{"formula": "rhombohedral Mg₂Ni₃Si", "sg": "#166", "xc": "TASK", "remark": "not checked against measurements", "specific Sharvin conductance, (0001) plane [×10¹⁵ S/m²]": 0.656, "specific Sharvin conductance, (10-10) plane [×10¹⁵ S/m²]": 0.339, "specific Sharvin conductance, (11-20) plane [×10¹⁵ S/m²]": 0.332, "specific Sharvin conductance, (10-11) plane [×10¹⁵ S/m²]": 0.356, "direction-averaged specific Sharvin conductance [×10¹⁵ S/m²]": 0.451}
{"formula": "clean Cu(111) single-crystal surface", "case": "ordered monolayer of the thiol C11H25NS (R-SH → RS* + ½ H2, R = 11-aminoundecyl)", "xc": "r²SCAN+rVV10 on rev-vdW-DF2 geometries", "remark": "not checked against measurements; without the metal adatoms that real thiolates bind; a small difference, which magnifies errors", "reaction energy per additional molecule as coverage goes from 3.64 to 4.55 nm⁻² (negative if favourable) [eV]": -1.9, "reaction energy per additional molecule as coverage goes from 4.55 to 5.21 nm⁻² (negative if favourable) [eV]": -2.6}
{"formula": "bare Mo(110)", "case": "reaction MoO2Cl2 → MoOCl2* + O* at a full inhibitor layer of butylphosphonic acid (bound by BuPO3H2 → PC4H10O3* + ½ H2; 5.9 per nm²), 1.54 nm² cell, gas at 10 Pa", "xc": "transition-state theory on rev-vdW-DF2//r²SCAN+rVV10", "remark": "not checked against measurements; a structure isn't fully relaxed; from a constrained structure, not a true saddle; its electronic state is in doubt; the adsorbed precursor is ionized, so this holds only at about one per cell; the final products' energy is unknown; the inhibitors move aside, over an unknown barrier; with estimated vibrations", "base-10 logarithm of the per-site net rate in s⁻¹ at 250 °C, assuming no competing reactions": -48.7, "base-10 logarithm of the per-site net rate in s⁻¹ at 400 °C, assuming no competing reactions": -38.1, "base-10 logarithm of the per-site net rate in s⁻¹ at 550 °C, assuming no competing reactions": -31.3}
{"formula": "amorphous InGaZnO4", "case": "reaction Ga-O + HF → Ga-F + H-O of one molecule with one Ga-O bond, at one 1.84 Å bond picked for a low transition state, with the attacked Ga bonded to 4 O, and the leaving O to 3 Ga at angles of 114° and 152° to the bond", "xc": "r²SCAN+rVV10", "remark": "this method missed its lab check on reaction energies; a learned potential made the glass; other bonds change too; the search is unsure in glasses with a metal; the molecule falls apart with no barrier; the attacked bond doesn't fully break", "reaction energy relative to the gas-phase molecule and the pristine glass (negative = exothermic) [eV]": -0.86}
{"formula": "bare W(110)", "case": "butylamine adsorbed, 1.13 nm² cell, gas at 10 Pa", "xc": "transition-state theory on rev-vdW-DF2//r²SCAN+rVV10", "remark": "this method missed its lab check on desorption", "log10 of the fractional coverage of physisorbed or chemisorbed intact molecules in equilibrium with the gas at 250 °C, not counting reactions": 0.0}
{"formula": "amorphous In-Ga oxide (In:Ga = 3:1)", "case": "In atom (bonded to 6 O; to 5 O without the defect; 2.69 Å from the defect) at interstitial H (charge -1; as a hydroxyl; nearest metals In at 2.7 Å, In at 2.7 Å, In at 2.7 Å, In at 2.8 Å and In at 2.9 Å)", "xc": "HSE06 on r²SCAN geometries", "remark": "such values missed their lab check, which had only other elements; a learned potential made the glass; it may ionize in a larger cell; metals trap two of the electrons, and in HSE06 such forms are almost never as stable as charge +1", "nuclear quadrupole interaction constant C_Q(¹¹⁵In) [MHz]": 111}
{"formula": "isolated titanium adatom on an unsupported 2H-MoTe₂ monolayer", "xc": "HSE06 hybrid DFT", "remark": "the same atoms are lower as another defect; the spin is unsure; may be a broken-symmetry spin state; such sites, shapes and spins missed their lab check", "spin magnetic moment per supercell, charge state 0 [Bohr magnetons]": 4}
{"formula": "amorphous gallium zinc oxide (Ga:Zn = 2:1 in atomic ratio) with interstitial hydrogen", "case": "sample #2 (168 atoms), Fermi level at the CBM, relative to ½H₂", "xc": "HSE06 (relaxed in HSE06)", "remark": "a learned potential made the glass; not checked against measurements", "formation energy at the most stable site in charge state +1 [eV]": -0.49, "lowest formation energy over sites at charge -1, considering only hydride configurations at -1 [eV]": 0.20}
{"formula": "RuAl(110) (clean surface)", "case": "C atom (bonded to 3 H and C; one of 2 alike) of intact adsorbed acetone, 1.00 nm⁻² coverage", "xc": "PBEsol ΔSCF on r²SCAN+rVV10 geometries", "remark": "its lab check passed, but had no case like this", "C 1s core-level binding energy relative to E_F (calibrated against one experimental peak) [eV]": 284.52}
{"formula": "2H-MoS₂", "sg": "#194", "case": "B_S", "xc": "DD-RSH-CAM", "remark": "may be too deep", "(0/1-) charge transition level above the VBM [eV]": 0.14, "(0/1-) charge transition level below the CBM [eV]": 1.33}
{"formula": "gas-phase ion-pair formation e⁻ + Ir(Me-amd)(CO) → Ir(Me-amd)⁻ (rearranged) + CO⁺ + e⁻", "case": "Me-amd: N,N'-dimethylacetamidinato", "xc": "r²SCAN-D4//ωB97X-D3(BJ)", "remark": "not checked against measurements; includes a large, rough spin-orbit shift", "0 K thermochemical threshold energy [eV]": 16.54}
{"formula": "the gas-phase ion-pair formation e⁻ + n-C5H12 → nPr⁺ (rearranged) + C2H5⁻ + e⁻", "case": "parent molecule: pentane", "xc": "PBE0-D3(BJ)//ωB97X-D3(BJ)", "remark": "not checked against measurements", "0 K thermochemical threshold energy [eV]": 11.16}
{"formula": "180° domain boundary on (10-10) in wurtzite CuBr", "case": "IDB* polarity boundary, zigzag orientation", "xc": "HSE06 on r²SCAN+rVV10 geometries", "remark": "not checked against measurements; small changes of the gap are unreliable", "calculated band-gap energy (of a single domain, on the supercell's k-mesh) [eV]": 2.2, "calculated band-gap energy (with the walls, on the supercell's k-mesh) [eV]": 2.1, "valence band maximum relative to that of a single domain [eV]": -0.06, "change in conduction band minimum from the single-domain value [eV]": -0.11}
{"formula": "NiAl(110) (clean surface)", "case": "surface Al atom (bonded to 6 Ni and 4 Al, and to F of the adsorbate; 0.1 Å above the adsorbate-free surface's top heavy atom) beside reacted WF6 (split into F5W (on Al and Ni) and F (on Al)), 1.08 nm⁻² coverage", "xc": "r²SCAN on r²SCAN+rVV10 geometries", "remark": "other products may be lower", "Bader atomic charge q(Al) in the electronic ground state [e]": 1.81, "Bader atomic charge q(Al) in the core-hole final state, hole charge counted [e]": 0.46}
{"formula": "gas-phase dissociative electron attachment e⁻ + 1,4-C6H4F2 → C6H3F2 (SMILES Fc1[c]cc(F)cc1) + H⁻", "case": "parent molecule: 1,4-difluorobenzene", "xc": "ωB97M-V//ωB97X-D3(BJ)", "remark": "not checked against measurements", "0 K thermochemical threshold energy [eV]": 4.19}
{"formula": "water attack on cluster-modeled SiGe (SiH₂(OH)-Ge(GeH₃)₃) with Si-Ge bond rupture in aqueous solution", "case": "direct mechanism in pure water, no adduct, 3 extra explicit H2O", "xc": "PBE0-D3(BJ)/SMD//B3LYP-D4", "remark": "this method missed its lab check; ωB97M-V's barriers for Ge and SiGe are far above those from measured etch rates", "maximum Gibbs energy rise from the reactants or any minimum to a later transition state at 25 °C [kJ mol⁻¹]": 65.9, "log10 of the Eyring rate constant per bond (s⁻¹) in pure water at 25 °C": 1.3}
{"formula": "CH3NCCH2 adsorbed on Ru(10-11)", "xc": "RPBE//rev-vdW-DF2", "remark": "the same calculation in rev-vdW-DF2 missed its lab check", "adsorbate binding energy (negative = attractive) [eV]": -2.14, "ΔE_form with CH₄, NH₃ and H₂ gases as the energy reference [eV]": 3.23}
{"formula": "Si substituting for Ru at the coincidence interface of RuAl(110) with Si-terminated 3C-SiC(111)", "case": "area per solute 1.64 nm², supercell with 13:20 surface cells, rotation angle 16.1°, in-plane strains in SiC of 0.8% and -1.3%", "xc": "r2SCAN meta-GGA", "remark": "not checked against measurements; an idealized interface, with no sites tried inside the SiC; the host has moments that may be an artifact", "surface segregation energy of a substitutional solute from bulk RuAl onto the RuAl fracture surface (< 0 when bound) [eV]": -1.54}
{"formula": "rutile TiO₂", "case": "Hᵢ-Hᵢ, charge 0, spin 1, about C1 symmetry, nucleus: O with 3 Ti at 1.87 to 2.02 Å, 2.02 Å from the atom with the most spin, mean of 2 alike", "xc": "r²SCAN on HSE06 geometries", "remark": "in a test radical the isotropic part was over 25% off the all-electron value", "¹⁷O isotropic hyperfine coupling constant [MHz]": 1.92, "uniaxial hyperfine constant b of the oxygen-17 nucleus (A∥ = a + 2b) [MHz]": -1.07}
{"formula": "surface reaction CpH(ads) → Cp(ads) + H(ads) on Al₃Sc(111) with Al/Sc termination", "xc": "harmonic transition-state theory on optB88-vdW//rev-vdW-DF2", "remark": "the same calculation in rev-vdW-DF2 missed its lab check on barriers", "log₁₀ of the forward rate constant k_f (s⁻¹) at 200 °C": 10.6, "log₁₀ of the forward rate constant k_f (s⁻¹) at 300 °C": 11.0, "log₁₀ of the forward rate constant k_f (s⁻¹) at 400 °C": 11.4, "log10 of the reverse rate constant in s⁻¹ at 300 °C, per site at unit coverages": 1.7, "log10 γ at 300 °C, γ = reaction probability per gas-surface collision": 0.0}
{"formula": "baddeleyite-type HfO₂", "case": "Ti_Hf, charge -2, spin 1, about C1 symmetry, nucleus: Ti with 7 O at 2.14 to 2.34 Å, part of the defect and with the most spin", "xc": "HSE06 hybrid DFT", "remark": "transition-metal guests' couplings missed their lab check; much of the isotropic part may be the PAW potential's error; the orbital term is left out, and may be large", "⁴⁷Ti Fermi contact term a_iso [MHz]": 40.6}
{"formula": "single Cu adatom on bare α-quartz SiO2(0001), closed by siloxane bridges", "xc": "transition-state theory on r²SCAN+rVV10", "remark": "this method missed its lab check on barriers; the prefactor is assumed, and may be tenfold off; only a scale, as the barrier is under 3 kT", "single-path hopping rate in the most favourable direction at 100 °C [s⁻¹]": 4.4e+11, "single-path hopping rate in the most favourable direction at 250 °C [s⁻¹]": 1.4e+12, "single-path hopping rate in the most favourable direction at 400 °C [s⁻¹]": 2.9e+12}
{"formula": "the aqueous cleavage of the Nb-N bond of NbO(OH)2-NHNbO(OH)2 (a cluster model of the oxidised surface of a nitride of Nb) by H3PO4", "case": "3 further explicit waters, etchant at 1 mol/L, an alternative to the lowest path found, a path on which the metal first binds the new group", "xc": "LC-ωPBE-D3(BJ)/SMD//B3LYP-D4", "remark": "this method missed its lab check; the metal has fewer neighbors than in many solids, so may react far more easily than its film; the metal may hold too few waters; ωB97M-V's barriers on metals are below measured ones; forms with a further bridge, which can be much lower, were left out", "maximum Gibbs energy rise from the reactants or any minimum to a later transition state at 25 °C [kJ mol⁻¹]": 40.8}
{"formula": "(111) surface of silicon with every outermost atom terminated by a single hydrogen atom", "case": "etch step (*Si)3Si• + CCl4(g) → (*Si)3SiCl + CCl3(g) (the dangling bond taking Cl from CCl4), simulation cell of 1.15 nm²", "xc": "r²SCAN+rVV10", "remark": "its k-points omit Γ, so the gap may be too wide", "energy of the highest occupied state of the initial slab, referenced to vacuum [eV]": -5.06, "vacuum-aligned LUMO level of the starting slab [eV]": -3.96, "highest occupied eigenvalue of the reacted slab, referenced to the vacuum level, with no gas-phase products present [eV]": -5.25, "E_LUMO − E_vac of the slab (after the step, any gaseous product desorbed) [eV]": -3.83}
{"formula": "a-Ga-Zn-O (cation ratio Ga:Zn = 1:1)", "case": "O vacancy (charge +1; the missing O was bonded to 2 Ga and 1 Zn; nearest metals Ga at 1.9 Å, Ga at 1.9 Å, Ga at 3.5 Å, Ga at 3.6 Å and Zn at 3.6 Å)", "xc": "LAK on r²SCAN geometries", "remark": "not checked against measurements; a learned potential made the glass; the structure isn't a minimum in HSE06; this form is never the stable one in HSE06", "square root of the second central moment of the full EPR spectrum due to In, Ga and H hyperfine interactions [mT]": 65.3, "RMS field spread σ_B of the whole In, Ga and H EPR hyperfine pattern about its center of gravity (largest single-nucleus contribution excluded) [mT]": 22.3, "normalized participation ratio of the spin density (~160-atom cell)": 0.046}
{"formula": "GaF3(01-12) at its fivefold site", "case": "ligand transfer F* + SiHCl(CH3)2 → Cl* + SiHF(CH3)2, which hands Cl to a top Ga atom (originally bonded to 5 F), 2.01 nm² cell", "xc": "ωB97M-V//r²SCAN+rVV10", "remark": "not checked against measurements", "E_ads before reaction (negative = bound) [eV]": -1.14, "energy of the adsorbed product state with respect to the separated reactants [eV]": -1.40}
{"formula": "4H-SiC(0001) with 1.0 F atoms/nm² in place of OH in an initial monolayer of one OH per surface Si", "case": "surface area of 0.98 nm² per cell", "xc": "r²SCAN+rVV10", "remark": "from a provisional projection; on the hexagonally stacked one of this polytype's two terraces; the starting surface has a lower form", "mean F-Si ICOHP for added F bonded to 1 Si [eV]": -8.53, "mean F-Si bond order (ICOBI) for added F bonded to 1 Si": 0.64}
{"formula": "amorphous multicomponent oxide with In, Ga and Zn cations in a mole ratio of 2:3:1", "case": "Ga atom (bonded to 4 O; 3.17 Å from the defect) at interstitial H (charge +1; as a hydroxyl; nearest metals Ga at 2.4 Å, In at 2.6 Å, In at 2.9 Å, Zn at 3.0 Å and Ga at 3.1 Å)", "xc": "HSE06 on r²SCAN geometries", "remark": "such values missed their lab check; a learned potential made the glass; includes a lasting rearrangement of the glass", "nuclear quadrupole coupling constant C_Q of ⁷¹Ga [MHz]": 22.2}
{"formula": "wurtzite AlN", "case": "Hᵢ-V_Al, charge -2, Cs symmetry, local vibrational mode: the highest of 3, mainly a stretch of N-H", "xc": "RPBE at r²SCAN's lattice", "harmonic wavenumber [cm⁻¹]": 3173}
{"formula": "parallel bilayer of BN midway between Ab Bc and Ab Ca stacking", "case": "under a normal load of 1 GPa, stacking sequence read from the bottom, uppercase = anion", "xc": "r²SCAN+rVV10", "remark": "not checked against measurements", "energy (enthalpy) relative to Ab Bc stacking [meV per unit cell]": 5.80, "vertical separation between the closest atomic planes of neighboring layers [Å]": 3.246}
{"formula": "bare TiN(100)", "case": "reaction GaMe3 → C3H8Ga* + H* (by C-H scission, with the H going to the surface's N; GaMe3 = trimethylgallium), 1.16 nm² cell", "xc": "r²SCAN+rVV10", "d_TS(H–N) of the bond formed in the reaction [Å]": 1.19, "d_TS(C–H) of the bond cleaved in the reaction [Å]": 1.64, "lower bound on the magnitude of the imaginary vibrational frequency at the transition state [cm⁻¹]": 843}
{"formula": "TiN/o-Hf₀.₅Zr₀.₅O₂/TiN stack in short circuit ((001)-oriented Pca2_1 film, Ti-terminated (111) electrodes)", "case": "film thickness 6 cation planes, ordered cation arrangement, misfit strain taken up by rock-salt TiN, sharp interfaces, no domain walls, P measured from cubic fluorite", "xc": "r²SCAN+rVV10", "remark": "not checked against measurements; the film is so thin that its interfaces distort its middle; the film became distorted at an interface", "normalized out-of-plane polarization P/P_bulk in the middle of the film [%]": 83}